Computed values

unsupported (101) nanosheet comprising 6 cationic layers of t-ZrO₂ (P42/nmc), indexed on a 3.6 × 3.6 × 5.2 Å cell, bare, doped with 1 La for Zr and 1 interstitial H per 45 Å² cell, dopants in the second cation layer by r2SCAN+rVV10 (remark: not checked against measurements) → mean doping-induced bond-vector change in cation layer 1 from the dopant-side face 0.56 angstrom, mean doping-induced bond-vector change in cation layer 2 from the dopant-side face 0.44 angstrom, mean doping-induced bond-vector change in cation layer 3 from the dopant-side face 0.12 angstrom, mean doping-induced bond-vector change in cation layer 4 from the dopant-side face 0.03 angstrom, mean doping-induced bond-vector change in cation layer 5 from the dopant-side face 0.03 angstrom, mean doping-induced bond-vector change in cation layer 6 from the dopant-side face 0.06 angstrom